Simulation summary

Within DFT-PBEsol, a neutral Y vacancy defect (Vac_Y) (7-fold site) in Y2MnS4 (Cmc21, #36) (28-site supercell, all Δμ = 0 relative to the elemental phases) (remark: not the ground state) is found to have a defect formation energy of 5.88 eV. Within r2SCAN-L, a neutral W vacancy defect (Vac_W) (next to 3 Mo and 5 W) in TaW4Mo (P21/m, #11) (24-site supercell, all Δμ = 0 relative to the elemental phases) (remark: doubtful: it includes the strain energy of another functional's geometry) is found to have a defect formation energy of 4.30 eV. Within r2SCAN+SOC, a neutral Te vacancy (site 3 of 4) in NbMo2Se2Te4 (P3m1) (36-atom cell, from the pure elements) (remark: doubtful: it includes the strain energy of another functional's geometry) is found to have a defect formation energy of 2.48 eV. Within OFR2, a neutral Ti antisite on the As site (Ti_As) in BaTiAs2O8 (P-3, #147) (36-site supercell, all Δμ = 0 relative to the elemental phases) (remark: doubtful: it includes the strain energy of another functional's geometry) is found to have a defect formation energy of -3.31 eV. Within PET-OMat-S (machine-learned potential), a neutral Sn antisite on the Zr site (Sn_Zr) (6-fold site) in Zr10NiSnSb4 (C2, #5) (32-site supercell, all Δμ = 0 relative to the elemental phases) is found to have a defect formation energy of 1.24 eV. A neutral Rh vacancy defect (Vac_Rh) in Hf2RhAu3 (P4mm, #99) (24-site supercell, all Δμ = 0 relative to the elemental phases) was studied in DFT (LDA), where its defect formation energy equals 1.86 eV. A neutral H interstitial in Ti2Au (I4/mmm) (27-atom cell, Ti-rich) was studied in DFT-HSE06 (remark: doubtful: it includes the strain energy of another functional's geometry), where its defect formation energy equals -0.46 eV. Within r2SCAN+rVV10, a neutral Sn vacancy defect (Vac_Sn) (next to 2 Se and 1 Te) in Sn3Ge5Se5Te3 (Pm, #6) (32-site supercell, all Δμ = 0 relative to the elemental phases) is found to have a defect formation energy of 1.66 eV. A neutral C vacancy in Si5C (P2/m) (48-atom cell, Si-rich) was studied in SG4 (remark: doubtful: it includes the strain energy of another functional's geometry), where its defect formation energy equals 2.18 eV. A neutral Ni vacancy defect (Vac_Ni) in Hf2NiSi2 (C2/m, #12) (30-site supercell, all Δμ = 0 relative to the elemental phases) was studied in DFT-r2SCAN, where its defect formation energy equals 1.96 eV. Within optB86b-vdW, a neutral Se antisite on the Sb site (Se_Sb) (site 2 of 3) in ScSb3Se6 (P1, #1) (30-site supercell, all Δμ = 0 relative to the elemental phases) (remark: doubtful: it includes the strain energy of another functional's geometry) is found to have a defect formation energy of 1.56 eV. A neutral O vacancy (6-fold site) in Ba2LaNbO6 (I4/m) (40-atom cell, from the pure elements) was studied in DFT-r2SCAN (remark: doubtful: it includes the strain energy of another functional's geometry), where its defect formation energy equals 6.85 eV. A neutral O interstitial (O_i) in InAlO2 (R-3m, #166) (28-site supercell, all Δμ = 0 relative to the elemental phases) was studied in AM05 (remark: doubtful: it includes the strain energy of another functional's geometry), where its defect formation energy equals 0.01 eV. A neutral Sn vacancy defect (Vac_Sn) in CuSnSb2 (I-42d, #122) (32-site supercell, all Δμ = 0 relative to the elemental phases) was studied in DFT-PBEsol, where its defect formation energy equals 1.96 eV. Within DFT-r2SCAN, a neutral Sc vacancy (site 3 of 3) in Sc4InBiO (P21/m) (28-atom cell, from the pure elements) is found to have a defect formation energy of 0.75 eV. A neutral O vacancy (next to 1 Cd, 1 Mg and 2 Zn) in MgCdZn4O6 (P3) (36-atom cell, from the pure elements) was studied in DFT-HSE06 (remark: doubtful: it includes the strain energy of another functional's geometry), where its defect formation energy equals 3.86 eV. Within MACE-MPA-0 (machine-learned potential), a neutral As antisite on the Te site (As_Te) (2-fold site) in As2Te5 (C2/m, #12) (35-atom supercell, Te-rich conditions) (remark: doubtful: it includes the strain energy of another functional's geometry) is found to have a defect formation energy of 0.40 eV. A neutral Sn vacancy defect (Vac_Sn) (9-fold site) in Ta4Ni5Sn5 (I-4, #82) (28-site supercell, all Δμ = 0 relative to the elemental phases) was studied in DFT-HSE06 (remark: doubtful: it includes the strain energy of another functional's geometry), where its defect formation energy equals 5.00 eV. A neutral Ge interstitial in Ge2C (I41/amd) (30-atom cell, C-rich) was studied in DFT-PBEsol, where its defect formation energy equals 1.49 eV. Within DFT-PBEsol, a neutral Ge interstitial (Ge_i) in Y8Ge3PS4 (R-3m, #166) (32-site supercell, all Δμ = 0 relative to the elemental phases) is found to have a defect formation energy of 1.92 eV. Within DFT-PBEsol, a neutral C vacancy (site 2 of 3) in Zr7C3N4 (Cm) (42-atom cell, from the pure elements) is found to have a defect formation energy of 1.59 eV. Within r2SCAN+SOC, a neutral Hf antisite on the Ga site (Hf_Ga) in Hf2GaAl3 (R-3m, #166) (24-site supercell, all Δμ = 0 relative to the elemental phases) is found to have a defect formation energy of 1.91 eV. A neutral Ge vacancy in Cu9Zn2Ge (P4/mmm) (48-atom cell, from the pure elements) was studied in DFT-PBEsol, where its defect formation energy equals 1.22 eV. Within DFT-r2SCAN, a neutral Te antisite on the P site (Te_P) in La2PTe (R3m, #160) (28-site supercell, all Δμ = 0 relative to the elemental phases) is found to have a defect formation energy of 0.30 eV. Within optB88-vdW, a neutral Pd vacancy defect (Vac_Pd) in PdCuSn4 (Fmmm, #69) (24-site supercell, all Δμ = 0 relative to the elemental phases) (remark: doubtful: it includes the strain energy of another functional's geometry) is found to have a defect formation energy of 1.00 eV. Within MACE-MPA-0 (machine-learned potential), a neutral O interstitial defect (O_i) in AuAg7 (Fm-3m, #225) (32-atom supercell, Au-rich conditions) is found to have a defect formation energy of 0.40 eV. Within DFT-r2SCAN, a neutral Sb vacancy defect (Vac_Sb) in RbLi2SbSe4 (I-42m, #121) (64-site supercell, all Δμ = 0 relative to the elemental phases) is found to have a defect formation energy of 3.05 eV. A neutral Zn vacancy defect (Vac_Zn) (site 2 of 3) in Zn7Al (P-6m2, #187) (48-atom supercell, Zn-rich conditions) was studied in DFT-r2SCAN, where its defect formation energy equals 0.35 eV. Within DFT-r2SCAN, a neutral Sc interstitial (Sc_i) in MgScSe2 (P-3m1, #164) (36-site supercell, all Δμ = 0 relative to the elemental phases) is found to have a defect formation energy of 3.42 eV. Within vdW-DF-cx, a neutral Sc vacancy (site 3 of 3) in ScSbSeTe2 (P1) (30-atom cell, from the pure elements) (remark: doubtful: it includes the strain energy of another functional's geometry) is found to have a defect formation energy of 4.69 eV. Within r2SCAN+SOC, a neutral C interstitial (C_i) in TiHf4NbC6 (P3m1, #156) (48-site supercell, all Δμ = 0 relative to the elemental phases) (remark: doubtful: it includes the strain energy of another functional's geometry) is found to have a defect formation energy of 3.15 eV. A neutral Ga vacancy defect (Vac_Ga) (site 1 of 4) in MgIn2Ga9 (P4/mmm, #123) (24-site supercell, all Δμ = 0 relative to the elemental phases) was studied in DFT-r2SCAN (remark: doubtful: it relaxed to a cell whose proportions differ from the given one's by over 8%), where its defect formation energy equals 0.06 eV.